## wurtzite ZnTe in P63mc
DD-RSH-CAM with spin-orbit coupling results
theoretical energy by which the lowest direct gap exceeds the band gap with the DD-RSH-CAM functional: 0.00 eV